Simulation summary

monoclinic Cu3 In1 O6 [C2/m, No. 12], Ni atom occupying a Cu lattice site (NiCu) (4-fold site), substituted fraction x = 1/9 / DFT (r2SCAN) / lattice constant a: 6.840 Å / lattice constant b: 9.649 Å / lattice constant c: 3.135 Å / mean distance from the doped site to its 4 nearest neighbours: 1.791 Å / change in volume per atom: -0.559 %
tetragonal Ag2 Si2 Y1 [I4/mmm, No. 139] / DFT (r2SCAN) / lattice constant a: 4.138 Å / lattice constant c: 10.73 Å